1. AgCuIn4, (100) film, about 10 Å thick, with Pd for the outermost In: r²SCAN work function φ 4.40 eV
2. MnNiTe2 (space group R3m), sheet, 1 layer: rev-vdW-DF2 (remark: doubtful) work function φ 4.52 eV
3. ruthenium, (10-10) surface plane, 11.7 Å thick layer: GGA-PBEsol work function φ 4.93 eV; vs experiment: work function = 4.6 eV (single crystal, (10-10) face, recommended from several methods)
4. NbSiAs (space group P4/nmm, No. 129), (100) surface plane, 6.9 Å thick layer: r2SCAN+D3(BJ)-ATM work function φ 4.46 eV
5. trigonal tellurium (space group P3_121, No. 152), (0001) surface plane, 7.9 Å thick layer: r²SCAN work function φ 4.72 eV; vs experiment: Te (A8, P3121): work function = 4.73 eV (thermionic)
6. AuIn4 (space group Ccce, No. 68), (110) surface plane, 8.6 Å thick layer: GGA-PBE work function φ 3.93 eV
7. Sc3In2N5 (space group C2/m, No. 12), (100) surface plane, 4.6 Å thick layer: GGA-PBEsol work function φ 5.05 eV
8. KFeCl3 (space group Pnma, No. 62), (001) surface plane, 21.3 Å thick layer: GGA-PBEsol work function φ 4.05 eV